Computed values

With DFT-r2SCAN, we obtain for β1-Ni3Si a volume of 10.4 Å³/atom.
Calculations on F-43m GaAs(100) on I-42d ZnGeAs2(100), fit 2 with r²SCAN+rVV10 with HSE06 band edges yield a valence offset (film less substrate) of -0.0897 eV and a conduction offset (film less substrate) of 0.195 eV.
With r²SCAN+rVV10 with HSE06 band edges, we obtain for P213 RhSi(100) on P42/mnm ZnF2(100) (remark: this method failed a lab check: a barrier's change between two metals on one substrate) an electron barrier of 1.61 eV and a hole barrier of 4.54 eV.
Calculations on Ge/In0.125Al0.25Ga0.625As on GaAs(110) with HSE06 + spin-orbit coupling (remark: this method failed a lab check: barrier for electrons) yield an electron barrier from the first layer into the second of 0.134 eV.